Simulation summary

crystal; symmetry; system; functional; remark; E_surf [J m⁻²]; expt.
(10-10) rhombohedral Pt-Au compound PtAu surface; R-3m; 5.7 Å film; r2SCAN meta-GGA; doubtful: it includes the strain energy of another functional's geometry; 1.4; -
Ta2VC3; I4/mmm; (110) surface, 4.4 Å film; DFT (PBEsol); -; 1.9; -
(010) orthorhombic titanium tantalum niobium carbide TiTaNbC3 surface; Imm2; 6.6 Å film; DFT (PBEsol); -; 1.8; -
(010) orthorhombic strontium copper iron oxide SrCuFeO3 surface; Amm2; 5.9 Å film; rigid-ion Morse (force field); -; 1.5; -
(010) orthorhombic tantalum oxide Ta2O5 surface; Cmmm; 6.6 Å film; SevenNet-0 (machine-learned potential); -; 0.6; -
(001) cubic SnSTe surface; F-43m; 16.9 Å film; DFT (PBE); -; 0.2; -
(110) bcc W surface; -; 13.4 Å film; DFT (PBEsol); -; 3.5; W (Im-3m): mean surface energy 2.8 J/m² (solid-vapor surface)
(001) rock-salt AgCl surface; Fm-3m; 16.3 Å film; TPSS; doubtful: it includes the strain energy of another functional's geometry; 0.1; -
zinc-blende GaP; F-43m; (110) surface, 11.7 Å film; r2SCAN meta-GGA; -; 0.9; surface energy 0.94 J/m² ((110) face, fracture energy, fracture experiments)
fcc Fe; Fm-3m; (001) surface, 7.0 Å film; DFT (PBE); "not the ground state; doubtful"; 2.4; Fe (γ, Fm-3m): mean surface energy 2.15 J/m² (high temperature, near melting point)
(11-20) WZ InP surface; -; 4.2 Å film; r2SCAN meta-GGA; -; 0.6; InP (F-43m): surface energy 0.86 J/m² ((110) face, fracture surface energy)
(10-11) trigonal titanium oxide TiO2 surface; P3_221; 3.9 Å film; Buckingham (force field); -; 0.6; TiO2 (rutile, P42/mnm): mean surface energy 2.2 J/m² (calorimetry)
SnSiO4; P-421m; (100) surface, 4.5 Å film; LAK; doubtful: it includes the strain energy of another functional's geometry; 0.5; -
(11-20) rhombohedral Sr-Zr-Bi compound SrZrBi2 surface; R-3m; 4.3 Å film; PET-OMat-S (machine-learned potential); -; 0.5; -
BaSrTiSnO6; I-4; (100) surface, 8.5 Å film; PET-OMat-S (machine-learned potential); -; 0.9; -
(100) tetragonal lanthanum scandium antimonide LaScSb surface; I4/mmm; 6.7 Å film; DFT (PBE); doubtful: it includes the strain energy of another functional's geometry; 1.0; -
(110) zinc-blende AlP surface; F-43m; 9.7 Å film; SevenNet-l3i5+D3(BJ) (machine-learned potential); -; 1.1; -
(0001) beta-Si3N4 surface; -; 7.3 Å film; DFT (PBEsol); -; 2.9; Si3N4 (phase not stated): mean surface energy 1.8 J/m² (clean powder)
(11-20) rhombohedral Ni-Cu compound NiCu3 surface; R-3m; 3.7 Å film; DFT-LDA; -; 2.4; -
(11-20) rhombohedral scandium aluminum oxide ScAlO3 surface; R-3; 10.2 Å film; rigid-ion Morse (force field); -; 2.1; -
(100) orthorhombic SnSi2CGe2 surface; Imm2; 5.6 Å film; PET-MAD-S 1.6 (machine-learned potential); -; 1.2; -
(110) B2 NiAl surface; -; 10.2 Å film; MACE-MPA-0 (machine-learned potential); -; 1.6; -
(010) monoclinic indium gallium nitride InGaN2 surface; Cm; 5.0 Å film; PET-OMAD-S (machine-learned potential); -; 1.6; -
TiMo; Cmmm; (010) surface, 9.2 Å film; DFT (PBEsol); doubtful: it includes the strain energy of another functional's geometry; 2.4; -
(11-20) trigonal Zn2SSe surface; P3m1; 7.8 Å film; DFT-LDA; doubtful: it includes the strain energy of another functional's geometry; 0.5; -
(11-20) rhombohedral Al4C2Si surface; R-3m; 7.1 Å film; vdW-DF-cx; doubtful: it includes the strain energy of another functional's geometry; 1.5; -
(11-20) rhombohedral indium gallium sulfide InGaS3 surface; R3c; 12.7 Å film; DFT (PBEsol); -; 0.3; -
(11-20) rhombohedral Sn2STe surface; R-3m; 6.4 Å film; PW91; doubtful: it includes the strain energy of another functional's geometry; 0.4; -
(110) NaCl-type BaSe surface; -; 11.6 Å film; DFT (PBEsol); -; 0.7; -
InGaBP3; P3m1; (11-20) surface, 7.5 Å film; PBE+D3; doubtful: it includes the strain energy of another functional's geometry; 0.5; -
(110) tetragonal platinum nickel silicide PtNiSi2 surface; P4mm; 9.2 Å film; r2SCAN+rVV10; doubtful: it includes the strain energy of another functional's geometry; 1.0; -
TiW2; Fmmm; (001) surface, 20.0 Å film; SevenNet-l3i5 (machine-learned potential); -; 2.9; -